crystal	symmetry	method	remark	ΔE_f [eV/atom]
HfSiC2	P63mc	PET-MAD-S 1.6 (machine-learned potential)	-	-0.20
PtTiSe4	P2/m	DFT (LDA)	doubtful: it includes the strain energy of another functional's geometry	-0.63